Calculated properties

O vacancy in the near-interface region of SiO2 on polar-face GaN, 6.1 Å into the amorphous SiO2 from interface 1, the Ga face, (0001), of GaN against SiO2, total charge 0, reaction: Si-Si + H2 → Si-H + H-Si / r²SCAN+rVV10 + transition-state theory with a kT/h prefactor (remark: one path at one site in one model; may include a change elsewhere in the stack; not checked against measurements) / log10 of the forward rate constant (s⁻¹) from the ZPE-corrected barrier at 125 °C -13.2 / log10 of the forward rate constant (s⁻¹) from the ZPE-corrected barrier at 400 °C -2.3 / log10 kr (s⁻¹, ZPE-corrected, T = 125 °C) -33.5 / log10 kr (s⁻¹, ZPE-corrected, T = 400 °C) -14.3
oxygen vacancy near the SiO2/Si(110) interface, 5.0 Å into the amorphous SiO2 from interface 1, total charge 0, reaction: Si-Si + H2 → Si-H + H-Si / RPBE + transition-state theory with a kT/h prefactor (remark: one path at one site in one model; not checked against measurements) / log10 of the forward rate constant (s⁻¹) from the ZPE-corrected barrier at 125 °C -12.7 / log10 of the forward rate constant (s⁻¹) from the ZPE-corrected barrier at 400 °C -2.0 / log10 kr (s⁻¹, ZPE-corrected, T = 125 °C) -15.1 / log10 kr (s⁻¹, ZPE-corrected, T = 400 °C) -3.4
Ge dangling-bond centre with two Ge and one Si neighbours near the interface of SiO2 and relaxed Si0.25Ge0.75(001), 0.5 Å into the Si0.25Ge0.75 from interface 2, total charge 0, reaction: Ge-H + H2O → Ge-OH + H2 / HISS + transition-state theory with a kT/h prefactor (remark: one path at one site in one model; not checked against measurements) / log10 of the forward rate constant (s⁻¹) from the ZPE-corrected barrier at 125 °C -12.8 / log10 of the forward rate constant (s⁻¹) from the ZPE-corrected barrier at 400 °C -2.1
regular Si-O bond near the interface of Al2O3 on 4H-SiC(0001), 0.0 Å into the amorphous Al2O3 from interface 1, the Si face, (0001), of 4H-SiC against Al2O3, total charge 0, reaction: Si-O + H2 → Si-H + H-O / RPBE + transition-state theory with a kT/h prefactor (remark: one path at one site in one model; not checked against measurements) / log10 of the forward rate constant (s⁻¹) from the ZPE-corrected barrier at 125 °C -14.8 / log10 of the forward rate constant (s⁻¹) from the ZPE-corrected barrier at 400 °C -3.2 / log10 kr (s⁻¹, ZPE-corrected, T = 125 °C) 2.0 / log10 kr (s⁻¹, ZPE-corrected, T = 400 °C) 6.7
•Ge≡Ge3 defect near the GeO2/Ge(001) interface, 1.5 Å into the Ge from interface 2, total charge 0, reaction: Ge• + H2O → Ge-OH + H / RPBE + transition-state theory with a kT/h prefactor (remark: one path at one site in one model; more than one step, with one saddle converged; no saddle lies above both ends; not checked against measurements) / log10 of the forward rate constant (s⁻¹) from the ZPE-corrected barrier at 125 °C -7.1 / log10 of the forward rate constant (s⁻¹) from the ZPE-corrected barrier at 400 °C 1.3
a regular Al-O bond near the interface of Al2O3 on As-terminated In0.5Ga0.5As(001), 1.0 Å into the amorphous Al2O3 from interface 1, the upper As-terminated (001) face of In0.5Ga0.5As against Al2O3, total charge 0, reaction: Al-O + NH3 → Al-NH2 + H-O / r²SCAN + transition-state theory with a kT/h prefactor (remark: one path at one site in one model; the bonds that change differ from those named; an end point may not be fully relaxed; not checked against measurements) / log10 of the forward rate constant (s⁻¹) from the ZPE-corrected barrier at 125 °C -21.2 / log10 of the forward rate constant (s⁻¹) from the ZPE-corrected barrier at 400 °C -7.0
O vacancy near the HfO2/SiO2/Si0.75Ge0.25(001) interface (Si0.75Ge0.25 strained to Si), 1.2 Å into the amorphous SiO2 from interface 1, the upper (001) face of Si0.75Ge0.25 against SiO2, total charge 0, reaction: Si-Si + H2O → Si-OH + H-Si / HSE06 + transition-state theory with a kT/h prefactor (remark: one path at one site in one model; may include a change elsewhere in the stack; not checked against measurements) / log10 of the forward rate constant (s⁻¹) from the ZPE-corrected barrier at 125 °C 6.3 / log10 of the forward rate constant (s⁻¹) from the ZPE-corrected barrier at 400 °C 9.2 / log10 kr (s⁻¹, ZPE-corrected, T = 125 °C) -21.0 / log10 kr (s⁻¹, ZPE-corrected, T = 400 °C) -6.9
C₃≡Si• centre near the nitrided SiO2/4H-SiC interfaces on the polar faces, 0.7 Å into the 4H-SiC from interface 1, the Si face, (0001), of 4H-SiC against nitrided SiO2, total charge 0, reaction: Si-H + HF → Si-F + H2 / HISS + transition-state theory with a kT/h prefactor (remark: one path at one site in one model; not checked against measurements) / log10 of the forward rate constant (s⁻¹) from the ZPE-corrected barrier at 125 °C -9.2 / log10 of the forward rate constant (s⁻¹) from the ZPE-corrected barrier at 400 °C 0.0
O vacancy close to the SiO2/Si0.5Ge0.5(001) interface, with unstrained Si0.5Ge0.5, 0.1 Å into the Si0.5Ge0.5 from interface 1, total charge 0, reaction: Si-Si + H2 → Si-H + H-Si / RPBE + transition-state theory with a kT/h prefactor (remark: one path at one site in one model; the reactants have a lower arrangement; not checked against measurements) / log10 of the forward rate constant (s⁻¹) from the ZPE-corrected barrier at 125 °C -4.6 / log10 of the forward rate constant (s⁻¹) from the ZPE-corrected barrier at 400 °C 2.8
a Si dangling bond (backed by two Si and one O) near the interface of HfO2/SiO2 on Si(001) (model 2), 0.5 Å into the Si from interface 4, the lower (001) face of Si against SiO2, total charge 0, reaction: Si-H → H in one of that atom's back bonds / HISS + transition-state theory with a kT/h prefactor (remark: one path at one site in one model; the same calculation in HSE06 missed its lab check) / log10 of the forward rate constant (s⁻¹) from the ZPE-corrected barrier at 125 °C -15.0 / log10 of the forward rate constant (s⁻¹) from the ZPE-corrected barrier at 400 °C -3.3
N-Si2Al dangling bond near the polar Al0.25Ga0.75N/Si3N4 interfaces, 1.2 Å into the amorphous Si3N4 from interface 1, the metal face, (0001), of Al0.25Ga0.75N against Si3N4, total charge 0, reaction: N-H → bare N + H on a nearby anion / RPBE + transition-state theory with a kT/h prefactor (remark: one path at one site in one model; not checked against measurements) / log10 of the forward rate constant (s⁻¹) from the ZPE-corrected barrier at 125 °C 8.2 / log10 of the forward rate constant (s⁻¹) from the ZPE-corrected barrier at 400 °C 10.4 / log10 kr (s⁻¹, ZPE-corrected, T = 125 °C) 7.2 / log10 kr (s⁻¹, ZPE-corrected, T = 400 °C) 9.7
an O vacancy near the interface of HfO2/SiO2 on Si0.5Ge0.5(001) strained to Si, 0.3 Å into the Si0.5Ge0.5 from interface 1, the upper (001) face of Si0.5Ge0.5 against SiO2, total charge 0, reaction: Si-Si + H2O → Si-OH + H-Si / r²SCAN+rVV10 + transition-state theory with a kT/h prefactor (remark: one path at one site in one model; not checked against measurements) / log10 of the forward rate constant (s⁻¹) from the ZPE-corrected barrier at 125 °C -25.5 / log10 of the forward rate constant (s⁻¹) from the ZPE-corrected barrier at 400 °C -9.6 / log10 kr (s⁻¹, ZPE-corrected, T = 125 °C) -6.5 / log10 kr (s⁻¹, ZPE-corrected, T = 400 °C) 1.6